r²SCAN+rVV10 predicts that a free-standing (-111) slab of monoclinic (P21/c) Hf0.5Zr0.5O2 with 3 cation layers (Hf and Zr in alternate planes, with 4 × (O replaced by 2 F) on each face per 44 Å² cell) (remark: not checked against measurements) has a mean bond length of F bound to 1 cation (at the face with the lower vacuum level) of 1.88 Å, a mean Bader charge of F bound to 1 cation (at the face with the lower vacuum level) of -0.65 e, an average bond length of 2-fold coordinated F at the surface with the lower vacuum level of 2.14 Å, a mean Bader partial charge of F with cation coordination number 2 at the lower-vacuum-level termination of -0.72 e, an average bond length of 3-fold coordinated F at the surface with the lower vacuum level of 2.27 Å and a mean Bader partial charge of F with cation coordination number 3 at the lower-vacuum-level termination of -0.77 e.